## AlCuPd4 in C2/m, monoclinic
r2SCAN results
compression modulus: 174 GPa

## Zn15Au2Tb2 in R-3m, rhombohedral, (10-11) surface plane
r2SCAN results
work function φ: 4.00 eV

## TiSc4N5 in Immm, orthorhombic
PBEsol results
density ρ: 4.63 g/cm³
energy relative to competing phases: 9 meV atom⁻¹
density of states at the Fermi energy: 0.17 per eV per atom

## LaYIn6 in P4/mmm
r2SCAN results
atomic volume: 25.8 Å^3/atom

## ZnPd3Sr4 in Pmm2, orthorhombic, (001) surface plane
r²SCAN+rVV10 results
surface energy per unit area: 0.51 J/m2

## Bi4Cu3La3 in I-43d, cubic, Mg_i center
the study of a defect (r²SCAN+rVV10, against HSE06's band edges) results
E_f(defect) at EF = (EV + EC)/2 for the most favorable chemical potentials: 3.36 eV
midgap interstitial formation energy E_form relative to the elemental phase: 2.80 eV

## ZnLa2O4 in P42/ncm, tetragonal
DD-r²SCANH with spin-orbit coupling results
calculated band-gap energy: 3.78 eV

## Pd5Hf in C2/m, monoclinic
r²SCAN+rVV10 results
atomic volume: 15.4 Å^3/atom

## InNaSb in P-3m1, trigonal, (0001) surface plane
the study of adsorption in HSE06+D4 (starting from r²SCAN's structures) results
HSE06-D4 adsorption energy of CO: -0.01 eV

## Ir3ErB2 in P6/mmm, hexagonal
r2SCAN results
remark: 4f moments left out
net magnetization: 0.00 μB per atom

## AgSrTeF in P4/nmm, tetragonal
HSE06 results
calculated minimum direct energy gap: 2.29 eV

## antiperovskite SnMn3N, (210) surface plane
r2SCAN results
work function φ: 4.07 eV

## ScTeSe2 in Cmcm, orthorhombic
r²SCAN+D4 results
compression modulus: 50 GPa

## Cr7YNd8O24 in P-1, triclinic, (02-3) surface plane
r²SCAN+U results
remark: 4f levels left out
IP: 5.04 eV

## V8RhY7O32 in I-4, tetragonal, (100) surface plane
r2SCAN results
remark: perhaps lowered by a distortion
surface energy per unit area: 1.31 J/m2

## ZrMn6Ge6 in P6/mmm
r2SCAN results
density ρ: 7.74 g/cm³
energy relative to competing phases: 4 meV atom⁻¹
cohesive energy of the solid: 4.00 eV/atom
density of states at the Fermi energy: 0.27 per eV per atom